Ti$_4$Co$_3$ (R$\bar{3}$, No. 148), (3$\bar{2}$$\bar{1}$2) face; r2SCAN; surface energy σ: 2.1 J/m²